Simulation summary

crystal & space group & system & theory & remark & result \\
\hline
gaseous GaMe2(OEt) & - & name: ethoxodimethylgallium & ωB97X-D3(BJ) & - & r(Ga-C) (center to ligand) 1.963 Å; R_Ga–O 1.799 Å; θ_C-Ga-C 130 °; minimum bond angle θ(C–Ga–O) 114 °; largest angle subtended at Ga by C and O 116 ° \\
splitting of CH$_3$N(CH$_2$)NH$_2$* into co-products CH$_3$NCH$_2$* and NH$_2$* on the (110) face of molybdenum & - & - & r2SCAN+rVV10//rev-vdW-DF2 & the same calculation in rev-vdW-DF2 missed its lab check & E$_{TS}$ − E$_{IS}$, with the adsorbed reactant as initial state 0.46 eV \\
SiF2I adsorbed on Si-terminated ZrSi2(021) (axes c < a < b) & - & - & rev-vdW-DF2 & - & d$_{min}$(Si_ads-Si_surf) 2.30 Å; shortest I–Zr bond length between adsorbate and surface 3.32 Å; d_F–Si of the adsorbed species 1.60 Å; d_Si–I of the adsorbed species 2.50 Å \\
a vacancy of S beside a vacancy of S across the layer in free-standing monolayer 1T-HfS2 & - & - & r2SCAN+rVV10 & a further charge may be stable & ground-state charge for electron chemical potential at midgap 2 e \\
H-covered 4H-SiC(0001) with one adatom bound to each topmost Si & - & etch step (*C)3SiF + HF(g) → (*C)2SiF2 + *CH (HF breaking the Si-C back bond), 0.98 nm² cell & transition-state theory on RPBE//r2SCAN+rVV10 & r2SCAN+rVV10 missed its lab check on barriers; on the hexagonally stacked one of this polytype's two terraces & log10 of the forward rate per vacant site (s⁻¹) from the gas at a reactant partial pressure of 1 Torr and 25 °C -44.7; log10 of the forward rate per vacant site (s⁻¹) from the gas at a reactant partial pressure of 1 Torr and 250 °C -24.5; log10 of the forward rate per vacant site (s⁻¹) from the gas at a reactant partial pressure of 1 Torr and 600 °C -13.6 \\
SiF4 adsorbed on bare Cu2O(111) & - & coverage 0.81 per nm², intact & ωB97M-V//r2SCAN+rVV10 & not checked against measurements; distant slab atoms move, so it may depend on the cell's size; the surface is metastable, as it has a lower form & energy of adsorption, negative when adsorption is favorable -1.33 eV \\
Si$_3$H$_8$ adsorption on Ru/Si-terminated CsCl-type RuSi(110) & - & - & detailed balance with unit sticking on RPBE//rev-vdW-DF2 & the same calculation in rev-vdW-DF2 missed its lab check on binding energies; an adsorbate has partly split & common logarithm of the desorption rate coefficient k$_{des}$ in s⁻¹ at 200 °C -5.0; common logarithm of the desorption rate coefficient k$_{des}$ in s⁻¹ at 300 °C -0.7; common logarithm of the desorption rate coefficient k$_{des}$ in s⁻¹ at 400 °C 2.2 \\
an O vacancy near the interface of SiO2 on Si0.5Ge0.5(001) strained to Si & - & 0.9 Å into the Si0.5Ge0.5 from interface 1, total charge 0, reaction: Si-Si + H2 → Si-H + H-Si & HISS + transition-state theory with a kT/h prefactor & one path at one site in one model; the reactants have a lower arrangement; not checked against measurements & lg(k$_f$/s⁻¹), ZPE-corrected, at 125 °C -6.5; lg(k$_f$/s⁻¹), ZPE-corrected, at 400 °C 1.7 \\
uncovered (110) face of tungsten & - & surface W atom (bonded to 10 W, and to C of the adsorbate; level with the adsorbate-free surface's top heavy atom) beside intact adsorbed acetic acid, coverage 0.88 per nm² & r2SCAN on r2SCAN+rVV10 geometries & at best metastable, as a reacted form is lower & initial-state Bader charge of W (no core hole) 0.23 e; Bader charge of W with the core hole (hole charge included) -0.35 e \\
interstitial H in amorphous InGaZnO4 of low density (4.75 g/cm³) & - & 168-atom sample no. 2, Fermi level at the conduction band minimum, against ½H2 & r2SCAN & a learned potential made the glass; not checked against measurements & formation energy of the most favorable site in the +1 charge state -1.12 eV; formation energy at the energetically preferred site for net charge -1, taking only the hydride form for the -1 state 0.40 eV \\
Si$_2$N$_2$O film on the Si(001) substrate & - & model's 46 N atoms bonded to three Si in the amorphous Si2N2O in a stack & PBEsol on HSE06 geometries & atoms' shifts narrowly missed their lab check; one small model of the interface & mean initial-state N 1s core-level shift (CLS), referenced to the average BE inside the a-Si$_2$N$_2$O 0.12 eV; lower end of the range of initial-state N 1s binding energy shifts from the average line inside the amorphous Si$_2$N$_2$O -0.76 eV; maximum initial-state N 1s XPS chemical shift, measured from the mean peak position inside the amorphous Si$_2$N$_2$O 0.79 eV \\
reaction Co(tmeda)Cl* → CoCl* + tmeda* on Al/Co-terminated CoAl(110) & - & tmeda: tetramethylethylenediamine & RPBE//rev-vdW-DF2 & only an estimate, as no saddle converged & E$_{TS}$ − E$_{IS}$, with the adsorbed reactant as initial state 0.55 eV \\
Hf$_{0.5}$Zr$_{0.5}$O$_2$ (polar orthorhombic Pca2₁) doped with Lu on 18.8% of the cation sublattice and charge-balanced by vacancies on 4.69% of O sites & - & stress-free, one quasi-random Hf13Zr13Lu6O61 cell & r2SCAN+rVV10 & not checked against measurements; the polar phase is strongly distorted & mean optical dielectric constant 4.68 \\
AlAs & F-43m & slip by 1/2[1-10] on (111), in the shuffle set, under 2% compressive biaxial strain in the plane & PBEsol on r2SCAN geometries & not checked against measurements & γ$_{usf}$, relaxed parallel as well as perpendicular to the slip plane 829 mJ/m² \\
single Ru atom adsorbed on monolayer WSe$_2$ & - & - & transition-state theory on HSE06//r2SCAN+rVV10 with r2SCAN+rVV10's prefactor & the same calculation in r2SCAN+rVV10 missed its lab check on barriers & rate constant k$_{hop}$(25 °C) per path, easiest direction 5.3 s⁻¹; rate constant k$_{hop}$(100 °C) per path, easiest direction 1700 s⁻¹; rate constant k$_{hop}$(250 °C) per path, easiest direction 1.2e+06 s⁻¹; rate constant k$_{hop}$(400 °C) per path, easiest direction 4.6e+07 s⁻¹ \\
the aqueous equilibrium [Zn(C4H5O6)(H2O)4]⁺ + H2O ⇌ [Zn(C4H4O6)(H2O)5] + H⁺ & - & ligand, in any protonation state: L-tartrate & PBE0-D3(BJ)/SMD//B3LYP-D4 with 12 explicit outer waters & the same calculation in ωB97M-V/SMD missed its lab check; the method's mean absolute error on like measurements is 2.2 log units & −log K$_a$ at 25 °C 2.5 \\
Ga & Cmcm & r2SCAN structure, axes a < c < b & r2SCAN & the lattice has imaginary phonons at 295 K in one or more functionals & ballistic-limit conductance per cross-sectional area, current crossing the (111) plane 1.08 ×10¹⁵ S/m² \\
cubic tantalum nitride & - & r2SCAN structure & HSE06 + Boltzmann transport with a constant mean free path & the same calculation in r2SCAN missed its lab check; the lattice has imaginary phonons at 295 K in one or more functionals & apparent Hall density at T = 295 K based on the magnitude of the average R$_H$ 13.5 ×10²² cm⁻³; Hall mobility per nm of mean free path at 295 K 1.00 cm² V⁻¹ s⁻¹ \\
SiCl on Si-terminated TiSi(210) (b < c < a setting) & - & - & r2SCAN+rVV10//rev-vdW-DF2 & the same calculation in rev-vdW-DF2 missed its lab check & energy of formation from SiH$_4$(g), HCl(g) and H$_2$(g) -1.03 eV \\
splitting of CHCCHCHC* into co-products CHCCH* and CHC* on the (111) face of copper & - & - & rev-vdW-DF2 & - & breaking C–C bond length in the transition state 2.14 Å; rigid-slab imaginary frequency at the first-order saddle point, given as a positive number 337 cm-1; Bader charge on the adsorbate in the transition state (net) -1.09 e; E$_{ZPE}$(TS) − E$_{ZPE}$(IS) -0.12 eV \\
the gas-phase dissociative electron attachment e⁻ + CF3CH2OCF2CHF2 → CHF2CF2O⁻ + CF3CH2 & - & parent molecule: 1,1,2,2-tetrafluoroethyl 2,2,2-trifluoroethyl ether & ωB97M-V//ωB97X-D3(BJ) & not checked against measurements & thermodynamic threshold energy at 0 K -0.33 eV \\
a free-standing (101) film of 8 cation layers cut from polar orthorhombic (Pca21) HfO2 & - & polar axis c, at +3% biaxial strain, bare & r2SCAN on r2SCAN+rVV10 geometries & not checked against measurements & energy of the equally strained parent crystal relative to the unstrained bulk monoclinic (P21/c) phase 118.9 meV per cation \\
zinc-blende BP & F-43m & interstitial Ni, neutral, 1e20 defects/cm³ & PBEsol (partly with r2SCAN force constants) + T-matrix and Boltzmann transport & the same calculation in r2SCAN missed its lab check & lattice thermal conductivity κ$_L$ at 200 K 304 W/mK; lattice thermal conductivity κ$_L$ at 400 K 162 W/mK; lattice thermal conductivity κ$_L$ at 600 K 114 W/mK \\
zinc-blende gallium arsenide & F$\bar{4}$3m, no. 216 & vacancy on the gallium sublattice, net spin 2 μB at charge -1 and 1 μB at charge -2 & r2SCAN & the carrier changes its orbital on the way; from an extrapolated curve; such barriers missed their lab check, and real ones can be far lower & classical hole-capture energy barrier from the crossing of the configuration-coordinate curves, initial charge -2 0.38 eV \\